Calculated properties

Calculations on one Cl atom on free-standing monolayer H-phase WS₂ with the closest cross-face pair of S vacancies (permeation TS) with rev-vdW-DF2 on r2SCAN+rVV10 geometries (remark: bonds of the sheet break open) yield a M_tot (spin) of 1 μ_B, a size of the largest atomic magnetic moment antiparallel to the main moment, integrated over its PAW sphere of 0.16 μ_B and a magnitude of the largest atomic moment in its PAW sphere of 0.41 μ_B.
With HSE06, we obtain for H interstitial near the interface of SiO₂ and Si₀.₅Ge₀.₅(001) strained to Si (1.1 Å from interface 2 in a-SiO₂, bonded to 1 O for q = +1 and to 1 Si for q = -1) (remark: one site in one model; its rebonding leaves an atom further out short of a bond) a spin-only total magnetic moment of the supercell, charge state 0 of 1 μ_B, a shortest bond distance from the H atom, to a neighbouring Si, charge state 0 of 1.473 Å, an IAO partial charge on H (charge state 0) of -0.18 e and a maximum Hirshfeld spin moment on a single atom (Ge), charge state 0 of 0.43 μ_B.
With HSE06, we obtain for a Si vacancy near the interface of coherently strained Ge on Si(001) (d = 0.7 Å into Si from interface 1, site coordinated by 2 Ge and 2 Si atoms) (remark: one site in one model) a spin-only total magnetic moment of the supercell, charge state -2 of 2 μ_B, a shortest Ge···Ge separation across the vacancy, charge state -2 of 2.96 Å and a maximum Hirshfeld spin moment on a single atom (Si), charge state -2 of 0.22 μ_B.
With HSE06, we obtain for C_i near the a-HfO₂/a-InGaZn₄O₇ interface (0.4 Å inward from interface 2 in amorphous HfO₂, bonded to 3 O at q = +4 and to 2 O + 1 Zn at q = +2) (remark: one site in one model) a spin-only total magnetic moment of the supercell, charge state +2 of 0.00 μ_B, a shortest bond distance from the C atom, to a neighbouring O, charge state +2 of 1.244 Å and an IAO partial charge on C (charge state +2) of 0.11 e.
With HSE06, we obtain for a near-interface V_Ga for SiO₂ on polar-face Al₀.₂₅Ga₀.₇₅N (1.2 Å into the Al₀.₂₅Ga₀.₇₅N from interface 2 (N-face (000-1) Al₀.₂₅Ga₀.₇₅N against SiO₂), site bonded to 4 N) (remark: one site in one model; the defect moves or rebonds away from this site) a spin-only total magnetic moment of the supercell, charge state +3 of 0.00 μ_B and a shortest N···N separation across the vacancy, charge state +3 of 1.10 Å.
Calculations on an O vacancy near the interface of amorphous Al2O3 on monolayer WSe2 (2.1 Å into the amorphous Al2O3 from interface 2, at a site bonded to 3 Al) with HSE06+D3(BJ) (remark: one site in one model) yield a spin-only total magnetic moment of the supercell, charge state +2 of 0.00 μ_B and a shortest Al···Al separation across the vacancy, charge state +2 of 3.98 Å.
Calculations on a near-interfacial N-DB (backed by 2 Si, F added) in the Si₂N₂O/Si(001) stack (at a depth of 4.6 Å in amorphous Si₂N₂O from interface 1) with HSE06 (remark: one site in one model) yield a spin-only total magnetic moment of the supercell, charge state 0 of 0.00 μ_B, a shortest bond distance from the F atom, to a neighbouring N, charge state 0 of 1.441 Å and an IAO partial charge on F (charge state 0) of -0.25 e.
Calculations on one Br atom on free-standing monolayer h-BN with a vacancy cluster of one B and its three nearest neighbours (permeation TS) with r2SCAN+rVV10 (remark: bonds of the sheet break open) yield a M_tot (spin) of 1 μ_B.
Calculations on the H interstitial at Si₃N₄/polar GaN interfaces (2.5 Å inside GaN from interface 2, where its N face (000-1) meets Si₃N₄, charge +1 geometry bonded to 1 N, charge -1 geometry bonded to 2 Ga) with HSE06 (remark: one site in one model; the H stays a proton, with its electrons on the stack's own atoms) yield a spin-only total magnetic moment of the supercell, charge state 0 of 1 μ_B, a shortest bond distance from the H atom, to a neighbouring N, charge state 0 of 1.016 Å, an IAO partial charge on H (charge state 0) of 0.28 e and a maximum Hirshfeld spin moment on a single atom (Ga), charge state 0 of 0.32 μ_B.
Calculations on (V_O + F) near the interface of amorphous SiO₂ with overlying monoclinic HfO₂(001) (at a depth of 0.6 Å in amorphous SiO₂ from interface 1) with HSE06 (remark: one site in one model) yield a spin-only total magnetic moment of the supercell, charge state +1 of 0.00 μ_B, a shortest bond distance from the F atom, to a neighbouring Si, charge state +1 of 1.854 Å and an IAO partial charge on F (charge state +1) of -0.49 e.
With HSE06, we obtain for a single oxygen vacancy with an added SH unit near the amorphous SiO₂/amorphous InGaZnO₄ heterointerface (at a depth of 1.3 Å in amorphous InGaZnO₄ from interface 1) (remark: one site in one model; the passivant doesn't stay bonded at the defect) a spin-only total magnetic moment of the supercell, charge state +4 of 1 μ_B and a maximum Hirshfeld spin moment on a single atom (S), charge state +4 of 0.66 μ_B.
Calculations on a single chlorine atom on a suspended single-layer 1H-WSe₂ membrane with one selenium atom missing from its upper side (permeation TS) with HSE06-D3(BJ) on r2SCAN+rVV10 geometries (remark: bonds of the sheet break open) yield a M_tot (spin) of 1 μ_B and a calculated E_g at Γ (80-atom periodic sheet) of 0.91 eV.
Calculations on V_O–Se complex near the a-Al₂O₃/a-InGaZnO₄ interface (at a depth of 0.2 Å in amorphous InGaZnO₄ from interface 1) with HSE06 (remark: one site in one model; the passivant doesn't stay bonded at the defect; its depth differs with its charge) yield a spin-only total magnetic moment of the supercell, charge state +3 of 1 μ_B, a shortest bond distance from the Se atom, to a neighbouring O, charge state +3 of 1.800 Å, an IAO partial charge on Se (charge state +3) of 0.41 e and a maximum Hirshfeld spin moment on a single atom (Se), charge state +3 of 0.56 μ_B.
Calculations on interstitial H near the interface of nitrided SiO2 on Si0.75Ge0.25(110) strained to Si (9.5 Å from interface 1 inside Si₀.₇₅Ge₀.₂₅, charge-dependent bonding: 2 Si at +1, 1 Si at -1) with HSE06 (remark: one site in one model) yield a spin-only total magnetic moment of the supercell, charge state -1 of 0.00 μ_B, a shortest bond distance from the H atom, to a neighbouring Si, charge state -1 of 1.635 Å and an IAO partial charge on H (charge state -1) of -0.23 e.
Calculations on Sc_W point defect in suspended monolayer 2H-WS₂ with HSE06 (remark: the spin is unsure; may be a broken-symmetry spin state; such sites, shapes and spins missed their lab check) yield a total spin moment, charge state +1 of 0.0 μ_B.
With HSE06, we obtain for a •N≡Ga3 dangling bond with an added F, near the interface of Al₂SiO₅ on GaN(0001) (Al₂SiO₅/GaN interface 2, nitrogen-polar (000-1) orientation of the GaN, 1.2 Å into the GaN) (remark: one site in one model; the passivant doesn't stay bonded at the defect; the defect moves or rebonds away from this site; its depth differs with its charge) a spin-only total magnetic moment of the supercell, charge state -1 of 1 μ_B, a shortest bond distance from the F atom, to a neighbouring Al, charge state -1 of 1.749 Å, an IAO partial charge on F (charge state -1) of -0.57 e and a maximum Hirshfeld spin moment on a single atom (N), charge state -1 of 0.76 μ_B.
Calculations on V_O–F complex near the a-Al₂O₃/a-SiO₂ interface (at a depth of 0.5 Å in amorphous SiO₂ from interface 1) with HSE06 (remark: one site in one model) yield a spin-only total magnetic moment of the supercell, charge state -1 of 0.00 μ_B, a shortest bond distance from the F atom, to a neighbouring Si, charge state -1 of 1.567 Å and an IAO partial charge on F (charge state -1) of -0.50 e.
With HSE06, we obtain for interstitial H near the nitrided SiO₂/4H-SiC(11-20) interface (1.4 Å from interface 1 in a-SiO₂, bonded to 1 N for q = +1 and to 1 Si for q = -1) (remark: one site in one model; its depth differs with its charge) a spin-only total magnetic moment of the supercell, charge state +1 of 0.00 μ_B, a shortest bond distance from the H atom, to a neighbouring N, charge state +1 of 1.026 Å and an IAO partial charge on H (charge state +1) of 0.34 e.
Calculations on Mo_Al near the a-Al₂O₃/monolayer MoS₂ interface (a-Al₂O₃ side, 2.9 Å from interface 1, site with 4 O nearest neighbors) with HSE06+D3(BJ) (remark: one site in one model) yield a spin-only total magnetic moment of the supercell, charge state +2 of 1 μ_B, a shortest bond distance from the Mo atom, to a neighbouring O, charge state +2 of 1.767 Å, an IAO partial charge on Mo (charge state +2) of 1.85 e and a maximum Hirshfeld spin moment on a single atom (Mo), charge state +2 of 0.81 μ_B.
Calculations on interstitial H close to the interface between an h-BN overlayer and monolayer WSe₂ (ML WSe₂, d = 0.5 Å from interface 2, coordinated by 1 N for q = +1 and by 1 B for q = -1) with HSE06+D3(BJ) (remark: one site in one model) yield a spin-only total magnetic moment of the supercell, charge state 0 of 1 μ_B, a shortest bond distance from the H atom, to a neighbouring Se, charge state 0 of 1.550 Å, an IAO partial charge on H (charge state 0) of -0.01 e and a maximum Hirshfeld spin moment on a single atom (W), charge state 0 of 0.58 μ_B.
With HSE06, we obtain for the P_N substitutional defect in freestanding single-layer β-ZrNCl (remark: such sites, shapes and spins missed their lab check) a total spin moment, charge state +2 of 0.0 μ_B, a nearest-neighbour P–N distance in charge state +2 of 1.76 Å, a q_Bader(P), charge state +2 of -0.33 e, a total spin moment, charge state +1 of 1 μ_B, a nearest-neighbour P–Zr distance in charge state +1 of 2.43 Å and a q_Bader(P), charge state +1 of -0.94 e.
With HSE06, we obtain for defect complex of C_O and H near the interface of amorphous Al₂O₃ on amorphous InGa₃Zn₂O₈ (at a depth of 1.0 Å in amorphous InGa₃Zn₂O₈ from interface 1) (remark: one site in one model; the passivant doesn't stay bonded at the defect; its depth differs with its charge) a spin-only total magnetic moment of the supercell, charge state +6 of 1 μ_B and a maximum Hirshfeld spin moment on a single atom (C), charge state +6 of 0.33 μ_B.
With HSE06, we obtain for a Si vacancy near the relaxed Si₀.₂₅Ge₀.₇₅(001)/SiO₂ interface (distance into Si₀.₂₅Ge₀.₇₅ from interface 1: 2.4 Å, first coordination shell of 2 Ge and 2 Si) (remark: one site in one model; the defect moves or rebonds away from this site; its rebonding leaves an atom further out short of a bond) a spin-only total magnetic moment of the supercell, charge state -3 of 1 μ_B, a shortest Si-Ge distance across the vacancy in charge state -3 of 2.41 Å and a maximum Hirshfeld spin moment on a single atom (Si), charge state -3 of 0.31 μ_B.
With HSE06, we obtain for an interstitial H atom near the interface of Al₀.₅Ga₀.₅N strained in-plane to GaN(0001) (depth 2.7 Å in GaN from interface 1 between Ga-face (0001) GaN and Al₀.₅Ga₀.₅N, coordinated by 1 N at q = +1, by 3 Ga at q = -1) (remark: one site in one model; its depth differs with its charge) a spin-only total magnetic moment of the supercell, charge state -1 of 0.00 μ_B, a shortest bond distance from the H atom, to a neighbouring Ga, charge state -1 of 1.830 Å and an IAO partial charge on H (charge state -1) of -0.25 e.